{"formula": "CrF5Hg", "sg": "C2/c", "xc": "r²SCAN+U shifted to the HSE06 gap", "refractive index (589 nm, 7° from c)": 1.61, "refractive index along the b axis at 589 nm": 1.63, "RI at 589 nm (almost normal to the bc plane)": 1.68}
{"formula": "Zr3AsTe3", "sg": "P21/m", "xc": "r²SCAN+rVV10", "44 component of the elastic stiffness tensor in Voigt notation [GPa]": 31.6, "55 component of the elastic stiffness tensor in Voigt notation [GPa]": 28.7, "66 component of the elastic stiffness tensor in Voigt notation [GPa]": 54.6, "15 component of the elastic stiffness tensor in Voigt notation [GPa]": -0.6, "25 component of the elastic stiffness tensor in Voigt notation [GPa]": -2.5, "35 component of the elastic stiffness tensor in Voigt notation [GPa]": -2.2}
{"formula": "Co3Mn4Pt", "sg": "Pmmm", "xc": "r2SCAN", "optical reflectivity R at 450 nm [%]": 53, "optical reflectivity R at 550 nm [%]": 48, "optical reflectivity R at 633 nm [%]": 44, "optical reflectivity R at 650 nm [%]": 43}
{"formula": "As2CoZr6", "sg": "P-62m", "xc": "r2SCAN", "Zr 4d orbital occupancy per atom": 3.1, "centre of gravity of the occupied Zr 4d states with respect to the Fermi energy [eV]": -1.77, "Co 3d orbital occupancy per atom": 7.8, "centre of gravity of the occupied Co 3d states with respect to the Fermi energy [eV]": -2.01, "As 4s orbital occupancy per atom": 1.5, "centre of gravity of the occupied As 4s states with respect to the Fermi energy [eV]": -11.63}
{"formula": "IrMgRuZr", "sg": "F-43m", "xc": "r2SCAN", "interband part of Im ε(ω) at a photon energy of 3 eV": 18, "interband part of Im ε(ω) at a photon energy of 5 eV": 13}
{"formula": "Ge2Rh6Si", "sg": "P-62m", "xc": "r2SCAN", "optical reflectivity R at 450 nm [%]": 52, "optical reflectivity R at 550 nm [%]": 55, "optical reflectivity R at 633 nm [%]": 64, "optical reflectivity R at 650 nm [%]": 64}
{"formula": "AgCuInLa", "sg": "F-43m", "xc": "r2SCAN", "La 5d projected DOS at the Fermi level (states/eV per La atom)": 0.62, "La 4f projected DOS at the Fermi level (states/eV per La atom)": 0.053, "Cu 3d projected DOS at the Fermi level (states/eV per Cu atom)": 0.082, "Ag 4d projected DOS at the Fermi level (states/eV per Ag atom)": 0.043, "In 5s projected DOS at the Fermi level (states/eV per In atom)": 0.012, "In 5p projected DOS at the Fermi level (states/eV per In atom)": 0.46}
{"formula": "IrCu2", "sg": "C2/m", "xc": "r2SCAN", "unscreened Drude plasma frequency ħω_p [eV]": 4.97, "minimum unscreened ħω_p over polarizations [eV]": 3.48, "Q_LSP (−ε′/ε″) at 633 nm": 0.16, "solar-weighted absorptance of an optically thick sample [%]": 34, "luminous transmittance T_lum for a 10 nm thin film [%]": 17, "bandwidth of hyperbolic dispersion [eV]": 0.00}
{"formula": "NiScZn", "sg": "Cmcm", "xc": "r2SCAN", "44 component of the elastic stiffness tensor in Voigt notation [GPa]": 48.3, "55 component of the elastic stiffness tensor in Voigt notation [GPa]": 85.9, "66 component of the elastic stiffness tensor in Voigt notation [GPa]": 42.7}
{"formula": "MgV2O4", "sg": "P1", "xc": "r²SCAN+U", "effective density of states in the valence band at 300 K [cm^-3]": 2.2e+20, "separation of the two highest valence bands in the VBM spin channel [eV]": 0.13, "absolute energy difference between the majority- and minority-spin VBMs [eV]": 0.14}
{"formula": "IrMg4Pd3", "sg": "P4/mmm", "xc": "r2SCAN", "Re εr at 633 nm wavelength": -11, "imaginary part of the dielectric constant at a wavelength of 633 nm": 12}
{"formula": "Mg3Pt2Zr2", "sg": "R-3m", "xc": "r2SCAN", "average Mg Bader charge [e]": 1.48, "average Zr Bader charge [e]": 1.46, "average Pt Bader charge [e]": -3.68}
{"formula": "Br6CrMn", "sg": "C2/m", "xc": "r²SCAN+U+rVV10", "Mn 3d projected DOS at the Fermi level (states/eV per Mn atom)": 0.83, "Cr 3d projected DOS at the Fermi level (states/eV per Cr atom)": 0.083, "Br 4p projected DOS at the Fermi level (states/eV per Br atom)": 0.52}
{"formula": "O6RhSbSr", "sg": "P312", "xc": "r2SCAN", "11 component of the elastic stiffness tensor in Voigt notation [GPa]": 216, "12 component of the elastic stiffness tensor in Voigt notation [GPa]": 115, "13 component of the elastic stiffness tensor in Voigt notation [GPa]": 57.7, "33 component of the elastic stiffness tensor in Voigt notation [GPa]": 105, "44 component of the elastic stiffness tensor in Voigt notation [GPa]": 39.7, "15 component of the elastic stiffness tensor in Voigt notation [GPa]": 16.0}
{"formula": "Ba2Ge3NiPt4", "sg": "P-4m2", "xc": "r2SCAN", "Ba 5p orbital occupancy per atom": 6.0, "centre of gravity of the occupied Ba 5p states with respect to the Fermi energy [eV]": -13.10, "Ni 3d orbital occupancy per atom": 8.8, "centre of gravity of the occupied Ni 3d states with respect to the Fermi energy [eV]": -1.63, "Pt 5d orbital occupancy per atom": 9.1, "centre of gravity of the occupied Pt 5d states with respect to the Fermi energy [eV]": -3.45}
{"formula": "Ba3GeSe4", "sg": "Pm", "xc": "r²SCAN+rVV10", "occupied Se 4p band center relative to the valence band maximum [eV]": -1.40}
{"formula": "Mn3O14RuSr6", "sg": "Amm2", "xc": "r²SCAN+U", "highest spin moment in any atom-centred sphere [μ_B]": 2.93}
{"formula": "B12H12Sn", "sg": "C2/c", "xc": "r2SCAN", "energy above the convex hull [meV atom⁻¹]": 0.0, "atomisation energy per atom [eV atom⁻¹]": 4.39, "ρ [g cm⁻³]": 1.76, "E_form (SOC) [eV atom⁻¹]": -0.164}
{"formula": "AgO8P2Sr2", "sg": "C2/m", "xc": "r2SCAN", "44 component of the elastic stiffness tensor in Voigt notation [GPa]": 11.5, "55 component of the elastic stiffness tensor in Voigt notation [GPa]": 31.6, "66 component of the elastic stiffness tensor in Voigt notation [GPa]": 26.7, "15 component of the elastic stiffness tensor in Voigt notation [GPa]": -3.2, "25 component of the elastic stiffness tensor in Voigt notation [GPa]": 7.6, "35 component of the elastic stiffness tensor in Voigt notation [GPa]": -12.5}
{"formula": "La3In5O12", "sg": "Ia-3d", "xc": "r²SCAN shifted to the HSE06 gap", "static refractive index n(0)": 1.98, "clamped-ion dielectric permittivity ε(∞)": 3.92, "index of refraction at 589 nm": 2.03, "Abbe number Vd": 27, "energy at which direct absorption first reaches 1 per micrometre [eV]": 3.82, "calculated absorption onset energy minus bandgap [eV]": 0.15}
{"formula": "Mg2AgGa3", "sg": "Fmmm", "xc": "r2SCAN", "Re εr at 633 nm wavelength": -15, "imaginary part of the dielectric constant at a wavelength of 633 nm": 37}
{"formula": "kyawthuite (BiO4Sb)", "xc": "r2SCAN", "average volume of bismuth atoms by Bader partitioning [Å3]": 18.3, "average volume of antimony atoms by Bader partitioning [Å3]": 8.9, "average volume of oxygen atoms by Bader partitioning [Å3]": 12.9}
{"formula": "BaGa2Ge2Sr2", "sg": "Immm", "xc": "r2SCAN", "electronic DOS at the Fermi energy [per eV per atom]": 0.27}
{"formula": "FrCoTiOF5", "sg": "Imma", "xc": "r²SCAN+U", "average spin moment per Co atom including induced moments [μ_B]": 3}